DFT results

DFT (r2SCAN) run on NbFeAl (space group P6̄2m) finished: closest Fe–Al contact distance = 2.50 angstrom, closest Nb–Fe contact distance = 2.68 angstrom
r²SCAN+U run on Sr₁₀CuRu₄O₂₀ (space group I4/m) finished: closest Ru–O contact distance = 1.86 angstrom, closest Cu–O contact distance = 2.02 angstrom, closest Sr–O contact distance = 2.42 angstrom
DFT (r2SCAN) run on Cr2MnGaN (space group Pmm2) finished: closest Cr–N contact distance = 1.97 angstrom, closest Mn–N contact distance = 1.98 angstrom, closest Cr–Ga contact distance = 2.67 angstrom
r²SCAN+U run on Tl₂HgNpBr₈ (space group P2/m) finished: closest Hg–Br contact distance = 2.46 angstrom, closest Np–Br contact distance = 2.77 angstrom, closest Tl–Br contact distance = 3.21 angstrom
r²SCAN+U run on NiPtO₄ (space group Cmmm) finished: closest Pt–O contact distance = 1.91 angstrom, closest Ni–O contact distance = 1.96 angstrom
r²SCAN+rVV10 run on PaAt₄ (space group C2/m) finished: closest Pa–At contact distance = 3.02 angstrom
DFT (r2SCAN) run on Mg₃In₆Ga₂ (space group I4/mmm) finished: closest In–Ga contact distance = 2.67 angstrom, closest Mg–In contact distance = 2.96 angstrom
DFT (r2SCAN) run on Ti₃Al (space group I4/mmm) finished: closest Ti–Al contact distance = 2.80 angstrom, nearest-neighbour Ti–Ti distance = 2.80 angstrom